Calculated properties

LDA on r²SCAN+rVV10 geometries predicts that a free-standing (101) slab of tetragonal (P42/nmc) ZrO<sub>2</sub> with 6 cation layers (indexed on a 3.6 × 3.6 × 5.2 Å cell, bare, doped with 1 Ge for Zr per 45 Å² cell, dopants in the outermost cation layer) (remark: the same calculation in r2SCAN+rVV10 missed its lab check) has a segregation energy from the film's middle (negative if favorable) of 0.011 eV per Ge.